DFT results

With HSE06@PBE, we obtain for the (110) surface of zinc-blende InP (16.9 Å film) a calculated band gap of 1.50 eV. In experiments on bulk InP (F-43m), the band gap is 1.34 eV (298 K).